Computed values

1. Hg5SSeTe3 (R3m): SevenNet-l3i5 (machine-learned potential) c44 9.65 GPa, Poisson's ratio (Voigt–Reuss–Hill average) 0.356, longitudinal sound velocity vl (polycrystalline) 2.651 km s⁻¹, transverse acoustic velocity vT in polycrystalline form 1.253 km s⁻¹, Debye temperature ΘD from the average sound velocity 129.9 K
2. tetragonal Al2AsSb (I-42d, No. 122): DFT (PBEsol) c33 92.07 GPa, c44 43.53 GPa, Poisson's ratio (Voigt–Reuss–Hill average) 0.271, Vickers hardness (empirical model) 5.076 GPa, longitudinal sound velocity vl (polycrystalline) 5.151 km s⁻¹, transverse acoustic velocity vT in polycrystalline form 2.888 km s⁻¹
3. triclinic In3ZnAsTe4 (P1, No. 1): hybrid DFT (HSE06) formation energy per atom -0.47 eV/atom
4. monoclinic Tl2RbKO2 (Cm, No. 8), under biaxial strain of -0.8% in the (010) plane: r2SCAN+D3(BJ) volume 23.7 A^3/atom
5. trigonal Ga4P2AsSb (P3m1, No. 156): PET-OMat-S (machine-learned potential) Voigt–Reuss–Hill shear modulus 34.02 GPa, VRH-averaged elastic modulus E 85.72 GPa, c11 104.3 GPa, c12 38.24 GPa, c13 30.32 GPa, c33 130.0 GPa
6. tetragonal In2Sr2O5 (P4/mmm, No. 123): SCAN+rVV10 (remark: doubtful) hole conductivity effective mass (directional harmonic mean) 0.765 m₀
7. stannite HgCu2SiTe4: hybrid DFT (HSE06) formation energy per atom -0.24 eV/atom
8. cubic NbLi3S4 (P-43m, No. 215): DD-r2SCANH calculated min. direct gap 5.617 eV
9. monoclinic PtSn2HfS8 (C2/m, No. 12), under biaxial strain of -3% in the (100) plane: PET-OMAD-S (machine-learned potential) volume 21.1 A^3/atom
10. monoclinic Sc3Cd3P3SeS2 (Cm, No. 8): PET-OMat-S (machine-learned potential) wavenumber of the lowest-lying optical phonon at the Brillouin zone centre (negative if imaginary) 40.05 cm⁻¹
11. rhombohedral HgCdSeTe (R3m, No. 160), under biaxial strain of +3% in the (0001) plane: DFT (LDA) (remark: without LO-TO splitting) ω_max(Γ) 172 cm⁻¹
12. Hf3Sn (Pm-3n), on the lattice of Nb3Sn: PET-OMat-S (machine-learned potential) (remark: without LO-TO splitting) ω_max(Γ) 225 cm⁻¹
13. monoclinic HfMg2O4 (C2/m, No. 12): hybrid DFT (HSE06) calculated min. direct gap 5.554 eV
14. monoclinic AgYCaSrSe4 (P2/m, No. 10), under biaxial strain of -1.6% in the (001) plane: DFT (PBEsol) strain-induced change in total energy 3.705 meV per atom, average in-plane normal stress (+ tensile, − compressive) -1.491 GPa
15. YIn2Al (P4/mmm): hybrid DFT (HSE06) (remark: without LO-TO splitting) ω_max(Γ) 229 cm⁻¹
16. cubic AgAuCa2 (Fm-3m, No. 225): DFT (r2SCAN) λe-ph 0.382, electronic mean free path ℓ at 300 K 8.707 nm